First-principles data

compound & symmetry & method & incompressibility [GPa] \\
\hline
O5 Sb1 Ta1 & Cmmm & SevenNet-l3i5 (machine-learned potential) & 185 \\